Calculated properties

Task: estimate the the study of doping limits (r²SCAN+rVV10, against HSE06's band edges) result for trizinc diarsenide (space group P4₂/nmc, No. 137).
Answer: p-type Fermi-level pinning energy above the valence-band maximum -0.33 eV and EC − EF at the n-type doping limit 0.13 eV

Q: What does the study of doping limits (r²SCAN, against HSE06's band edges) give for Na2BeSiO4 (space group Pca21)?
A: The p-type Fermi-level pinning energy above the valence-band maximum is 1.21 eV and the EC − EF at the n-type doping limit is 1.22 eV.